Simulation summary

Li$_2$MgCdHfO$_5$ (space group C2), gap: HSE06, wavelength: 589, thickness: 500 by r2SCAN with independent particles and HSE06's gap → variation of the optical absorption onset with polarisation 0.48 eV, absorption coefficient at 589 nm 0.00 per μm, theoretical maximum solar cell efficiency for a film 500 nm thick 0.0 %, independent-particle electronic dielectric constant 3.62, V$_d$ 42.2
CsScGeSe$_4$ (space group I-4), gap: G0W0, wavelength: 589, thickness: 500 by r2SCAN with independent particles and G0W0's gap → variation of the optical absorption onset with polarisation 0.28 eV, absorption coefficient at 589 nm 0.00 per μm, theoretical maximum solar cell efficiency for a film 500 nm thick 0.0 %, independent-particle electronic dielectric constant 4.51, V$_d$ 18.8
NaScGeS$_4$ (space group C2/m), gap: G0W0, wavelength: 589, thickness: 500 by r2SCAN with independent particles and G0W0's gap → variation of the optical absorption onset with polarisation 0.18 eV, absorption coefficient at 589 nm 0.00 per μm, theoretical maximum solar cell efficiency for a film 500 nm thick 0.8 %, independent-particle electronic dielectric constant 4.70, V$_d$ 18.0
CaLa2Te4 (space group I-42d), gap: HSE06, wavelength: 589, thickness: 500 by r2SCAN with independent particles and HSE06's gap → variation of the optical absorption onset with polarisation 0.03 eV, absorption coefficient at 589 nm 1.19 per μm, theoretical maximum solar cell efficiency for a film 500 nm thick 19.6 %, independent-particle electronic dielectric constant 9.17